## alpha-Zr (P63/mmc), (11-20) surface, 8.0 Å film
MACE-MPA-0 (machine-learned potential) results
surface energy: 1.6 J/m2
expt.: Zr (α (hcp), P63/mmc): mean surface energy 1.9 J/m²

## corundum-type Ti₂O₃ (0001) surface (R3̄c), 6.9-Å-thick slab
DFT-PBE results
remark: doubtful: it includes the strain energy of another functional's geometry
surface energy: 1.6 J/m2

## Ti₄CN (100) surface (C2/m), 4.5-Å-thick slab
DFT-PBE results
surface energy: 1.8 J/m2

## RbAuO₂ (100) surface (Cmcm), 4.7-Å-thick slab
DFT-PBEsol results
surface energy: 0.2 J/m2

## CuCrSe₂ (112̄0) surface (R3m), 5.5-Å-thick slab
DFT-PBEsol results
surface energy: 0.6 J/m2

## NbCu (101̄0) surface (P6₃/mmc), 3.4-Å-thick slab
PET-OMat-S (machine-learned potential) results
surface energy: 1.8 J/m2

## SiC (112̄0) surface (P3m1), 9.3-Å-thick slab
DFT-PBEsol results
remark: doubtful: it includes the strain energy of another functional's geometry
surface energy: 2.7 J/m2
expt.: SiC (phase not stated): mean surface energy 2.8 J/m² (ceramic)

## HfZrRu2Sb2 (R3m), (11-20) surface, 8.8 Å film
PET-OMAD-S (machine-learned potential) results
surface energy: 1.5 J/m2

## Heusler Ni₂MnSn (110) surface (Fm3̄m), 8.4-Å-thick slab
CHGNet 0.3.0 (machine-learned potential) results
surface energy: 0.7 J/m2

## Nb₂CN (100) surface (Imm2), 9.0-Å-thick slab
DFT-PBE results
surface energy: 2.6 J/m2

## NiAuCu₂In₂ (112̄0) surface (P3m1), 4.4-Å-thick slab
MACE-MPA-0 (machine-learned potential) results
surface energy: 0.7 J/m2

## ordered Ge₀.₅Si₀.₅O₂ (110) surface (I4₁md), 4.3-Å-thick slab
DFT-PBEsol results
surface energy: 1.0 J/m2

## clinoenstatite-type MgGeO₃ (001) surface, 10.2-Å-thick slab
DFT-PBEsol results
surface energy: 1.1 J/m2

## In₂AlPAs₂ (010) surface (Cm), 8.4-Å-thick slab
DFT-PBE results
surface energy: 0.6 J/m2

## BaAgAs (112̄0) surface (P6₃/mmc), 11.4-Å-thick slab
PET-MAD-S 1.6 (machine-learned potential) results
surface energy: 0.8 J/m2

## NbH (I4/mmm), (001) surface, 5.9 Å film
DFT-PBEsol results
surface energy: 2.7 J/m2

## Zr₂AlC MAX phase (112̄0) surface, 6.6-Å-thick slab
DFT-r2SCAN results
surface energy: 2.0 J/m2

## rocksalt ScN (001) surface (Fm3̄m), 11.3-Å-thick slab
DFT (LDA) results
surface energy: 1.5 J/m2

## YRh₂Si₂ (100) surface (I4/mmm), 6.0-Å-thick slab
DFT-PBEsol results
surface energy: 2.2 J/m2

## Hf₂MnCo (110) surface (P4/mmm), 8.8-Å-thick slab
DFT-PBE results
remark: doubtful: it includes the strain energy of another functional's geometry
surface energy: 2.2 J/m2

## hcp Li (P63/mmc), (0001) surface, 12.7 Å film
DFT-PBE results
surface energy: 0.5 J/m2

## vacancy-ordered double perovskite Rb₂SnBr₆ (111) surface, 18.4-Å-thick slab
DFT-PBE results
remark: doubtful: it includes the strain energy of another functional's geometry
surface energy: 0.0 J/m2

## GeSi₂N₄ (010) surface (P2₁/m), 5.9-Å-thick slab
PET-OMAD-S (machine-learned potential) results
surface energy: 2.5 J/m2

## TlGaTe2 (I4/mcm), (100) surface, 8.4 Å film
DFT-PBEsol results
surface energy: 0.2 J/m2